DFT results

Zr2O (Pnnm) | LDA | density of states within about 0.4 eV of the Fermi level 0.521 states/eV per atom
TiAlTa2C4 (P2/m) | rev-vdW-DF2 | density of states within about 0.4 eV of the Fermi level 0.226 states/eV per atom
BeZnTe2 (Pmc21), (010) surface, 21.4 Å film | WC | calculated smallest direct gap 1.821 eV
SrSnS2F (P4/nmm), neutral tin monovacancy, 40-atom simulation cell | r2SCAN | largest shift of a host atom 0.256 Å
TiPo(10-10) surface (P63/mmc), 9.7 Å slab | rev-vdW-DF2 (remark: doubtful: it includes the strain energy of another functional's geometry) | surface energy 0.73 J/m²
TiAl2 (I41/amd), tantalum at the titanium position, 1/8 substitution | PBEsol | substitution energy 0.57 eV
AgNbSe3(100) surface (Cmcm), 6.9 Å slab | PBEsol | ionization potential 5.37 eV
Nb2Cu3Al (P63/mmc) | PBEsol+DMFT | largest lasting moment of a d shell in the paramagnet 0.408 μB | largest instantaneous moment of a d shell 1.804 μB
HfPd6Al (P4/mmm), Zn substituting for Pd (next to 4 Hf and 8 Pd), 1 in 24 | BEEF-vdW | density of states within about 0.4 eV of the Fermi level 0.198 states/eV per atom
V4Al3 (I4/mmm) | SevenNet-l3i5 (machine-learned potential) | volume 14.3 Å³ per atom
USi (Pnma) | HISS | net moment 1.08 μB per atom
PdPt3S4 (P42/m), neutral Pd-on-S antisite, 32-atom cell, from the pure elements | WC (remark: doubtful: it includes the strain energy of another functional's geometry) | defect formation energy 2.79 eV